Task: estimate the r2SCAN and r2SCAN+rVV10 result for CuYBaTe$_{3}$ in No. 63.
Answer: ε(0) 15.5

Q: What does PBEsol+U give for AgCuF4 in P21/c?
A: The ε(0) is 7.0.

Q: What does PBEsol+U give for CaNb3O8 in Cm?
A: The ε(0) is 45.6.

Q: What does r2SCAN and r2SCAN+rVV10 give for AlMg$_{2}$AgSe$_{4}$ in No. 121?
A: The ε(0) is 7.3.

Task: estimate the r2SCAN meta-GGA result for ordered Mg$_{0.5}$Hg$_{0.5}$S in No. 160.
Answer: ε(0) 11.8

Q: What does r2SCAN meta-GGA give for TaInO$_{3}$ in No. 12?
A: The ε(0) is 40.6.

Q: What does r2SCAN meta-GGA give for ZrAg$_{4}$S$_{4}$ in No. 121?
A: The ε(0) is 8.9.

Task: estimate the r2SCAN meta-GGA result for TaLi$_{5}$O$_{5}$ in No. 15.
Answer: ε(0) 9.6

Q: What does r2SCAN+U and HSE06 give for K$_{2}$Co(SeO$_{4}$)$_{2}$·2H$_{2}$O in No. 2?
A: The ε(0) is 5.9.

Task: estimate the r2SCAN meta-GGA result for cubic ZrMgF$_{6}$ (remark: has imaginary modes).
Answer: ε(0) 5.4

Task: estimate the r2SCAN meta-GGA result for cubic SnSrO$_{3}$.
Answer: ε(0) 39.8
In the lab, SnSrO3 (Pnma) shows a static permittivity of 12 (ceramic).

Task: estimate the r2SCAN meta-GGA result for Ca$_{2}$H$_{3}$Br in No. 164.
Answer: ε(0) 13.4

Task: estimate the r2SCAN meta-GGA result for orthorhombic F11PrZr2 in #72.
Answer: ε(0) 7.8

Task: estimate the r2SCAN meta-GGA result for BaSr2F6 in I4/mmm.
Answer: ε(0) 7.1

Task: estimate the r2SCAN meta-GGA result for Ga$_{4}$SrO$_{7}$ in No. 15.
Answer: ε(0) 9.5

Task: estimate the r2SCAN+U+rVV10 and HSE06 result for VBr2 in P-3m1.
Answer: ε(0) 4.7

Q: What does r2SCAN meta-GGA give for Sn$_{2}$In$_{2}$O$_{7}$ in No. 227?
A: The ε(0) is 26.5.

Task: estimate the r2SCAN meta-GGA result for WTiMgBa$_{3}$O$_{9}$ in No. 186.
Answer: ε(0) 20.4
Experimentally, WTiMgBa3O9 (phase not stated) has a static permittivity of 15.4 (ceramic, at microwave frequency).

Q: What does r2SCAN and r2SCAN+rVV10 give for Ba(C$_{2}$H$_{2}$O$_{4}$)(C$_{2}$O$_{4}$)·2H$_{2}$O in No. 15?
A: The ε(0) is 7.1.

Task: estimate the r2SCAN meta-GGA result for Al$_{2}$Rb$_{2}$Sb$_{2}$O$_{7}$ in No. 164.
Answer: ε(0) 6.6

Task: estimate the r2SCAN and r2SCAN+rVV10 result for Al$_{2}$MgSe$_{2}$S$_{2}$ in No. 166.
Answer: ε(0) 7.9

Q: What does r2SCAN meta-GGA give for CaTiF6 in Fm-3m (remark: has imaginary modes)?
A: The ε(0) is 5.9.

Q: What does r2SCAN and r2SCAN+rVV10 give for In$_{2}$S$_{3}$ in No. 109?
A: The ε(0) is 7.4.
In experiments on In2S3 (β, I41/amd), the static permittivity is 13.5 (300 K, n-type).

Q: What does r2SCAN meta-GGA give for LiB$_{6}$C in No. 38?
A: The ε(0) is 8.4.

Q: What does r2SCAN and PBEsol+U give for MnIn2Zr2S6 in C2/m (remark: has imaginary modes)?
A: The ε(0) is 51.6.

Q: What does r2SCAN meta-GGA give for monazite-type PrPO$_{4}$?
A: The ε(0) is 10.7.

Task: estimate the r2SCAN and r2SCAN+rVV10 result for K3AuO in Pm-3m.
Answer: ε(0) 12.3

Task: estimate the r2SCAN+U and HSE06 result for Al2CrF9 in P-3m1.
Answer: ε(0) 4.8

Q: What does PBEsol+U give for V$_{3}$SrO$_{7}$ in No. 62?
A: The ε(0) is 7.8.

Q: What does r2SCAN meta-GGA give for ScNb$_{3}$P$_{6}$O$_{24}$ in No. 146?
A: The ε(0) is 11.0.

Q: What does r2SCAN meta-GGA give for Sn$_{3}$BaO$_{4}$ in No. 190?
A: The ε(0) is 12.7.

Q: What does r2SCAN and r2SCAN+rVV10 give for PtK$_{2}$Cl$_{4}$ in No. 123?
A: The ε(0) is 4.7.